Simulation summary

## Br2Cs3O2Rb3 (space group Fmmm, No. 69)
MACE-MPA-0 (machine-learned potential) results
remark: doubtful: the cell and its end members may not have kept one structure
enthalpy of mixing ΔH_mix from the Pm-3m end members Rb3OBr and Cs3OBr: 4.950 meV per atom